We ran GGA-PBEsol on a W monomer at a close-packed step on Ir(100) (remark: the same calculation in r2SCAN+rVV10 missed its lab check on metal adatoms; the adatom is metastable, as it's lower once it enters or rearranges the surface) and found that its E_ads(step foot) relative to the gas-phase atom (negative = exothermic) is -9.178 eV.
When a single Sb adatom at a close-packed step of V(110) is calculated with GGA-PBEsol (remark: not checked against measurements), the E_ads(step foot) relative to the gas-phase atom (negative = exothermic) is -5.602 eV.
We ran r2SCAN+rVV10 on a single Zr adatom at a B step (with a triangular microfacet) of Pd(111) (remark: this method missed its lab check on metal adatoms; the adatom is metastable, as it's lower once it enters or rearranges the surface; the slab's magnetism may be an artefact) and found that its E_ads(step foot) relative to the gas-phase atom (negative = exothermic) is -8.429 eV.
When a Ta monomer at a close-packed step on Ni(100) is calculated with r2SCAN+rVV10 (remark: this method missed its lab check on metal adatoms; the adatom is metastable, as it's lower once it enters or rearranges the surface), the E_ads(step foot) relative to the gas-phase atom (negative = exothermic) is -7.772 eV.
We ran GGA-PBEsol on a single Ru adatom at a B step (with a triangular microfacet) of Au(111) (remark: the same calculation in r2SCAN+rVV10 missed its lab check on metal adatoms; the adatom is metastable, as it's lower once it enters or rearranges the surface) and found that its E_ads(step foot) relative to the gas-phase atom (negative = exothermic) is -4.777 eV.
When an isolated Al adatom at an Ni-alloyed B-type step edge on Al(111) (Ni in alternate edge sites) is calculated with r2SCAN+rVV10 (remark: this method missed its lab check on metal adatoms; the adatom is metastable, as it's lower once it enters or rearranges the surface; the clean slab's structure differs between functionals; the added element's arrangement is assumed), the E_ads(step foot) relative to the gas-phase atom (negative = exothermic) is -3.701 eV.
We ran RPBE on a single Fe adatom at an A step (with a square microfacet) of Re(0001) (remark: the same calculation in r2SCAN+rVV10 missed its lab check on metal adatoms) and found that its E_ads(step foot) relative to the gas-phase atom (negative = exothermic) is -4.542 eV.
We ran r2SCAN+rVV10 on a Pd monomer at a close-packed step on Mo(110) (remark: this method missed its lab check on metal adatoms; the slab's magnetism may be an artefact) and found that its E_ads(step foot) relative to the gas-phase atom (negative = exothermic) is -5.168 eV.
We ran r2SCAN+rVV10 on a single Mg adatom at an A step (with a square microfacet) of Pt(111) (remark: this method missed its lab check on metal adatoms; the slab's magnetism may be an artefact) and found that its E_ads(step foot) relative to the gas-phase atom (negative = exothermic) is -4.360 eV.
When a single Al adatom at a B step (with a triangular microfacet) of Zn(0001) is calculated with RPBE (remark: the same calculation in r2SCAN+rVV10 missed its lab check on metal adatoms; the adatom is metastable, as it's lower once it enters or rearranges the surface), the E_ads(step foot) relative to the gas-phase atom (negative = exothermic) is -2.490 eV.
When a single Ir atom adsorbed at the B step edge (triangular microfacet) of Ag(111) is calculated with GGA-PBEsol (remark: the same calculation in r2SCAN+rVV10 missed its lab check on metal adatoms; the adatom is metastable, as it's lower once it enters or rearranges the surface; functionals disagree on its spin), the E_ads(step foot) relative to the gas-phase atom (negative = exothermic) is -5.193 eV.
We ran r2SCAN+rVV10 on a single Fe adatom at a close-packed step of fcc Co(100) (remark: this method missed its lab check on metal adatoms) and found that its E_ads(step foot) relative to the gas-phase atom (negative = exothermic) is -4.764 eV.
When a single Co adatom at an A step (with a square microfacet) of Mg(0001) is calculated with GGA-PBEsol (remark: the same calculation in r2SCAN+rVV10 missed its lab check on metal adatoms; the adatom is metastable, as it's lower once it enters or rearranges the surface), the E_ads(step foot) relative to the gas-phase atom (negative = exothermic) is -3.968 eV.
We ran RPBE on a single Pt adatom at a B step (with a triangular microfacet) of Ru(0001) (remark: the same calculation in r2SCAN+rVV10 missed its lab check on metal adatoms) and found that its E_ads(step foot) relative to the gas-phase atom (negative = exothermic) is -5.230 eV.
When a single Nb adatom at an A step (with a square microfacet) of Cu(111) is calculated with RPBE (remark: the same calculation in r2SCAN+rVV10 missed its lab check on metal adatoms; the adatom is metastable, as it's lower once it enters or rearranges the surface), the E_ads(step foot) relative to the gas-phase atom (negative = exothermic) is -3.959 eV.
When a single Co adatom at an A step (with a square microfacet) of Zr(0001) is calculated with r2SCAN+rVV10 (remark: this method missed its lab check on metal adatoms; functionals disagree on its spin; the slab's magnetism may be an artefact), the E_ads(step foot) relative to the gas-phase atom (negative = exothermic) is -5.129 eV.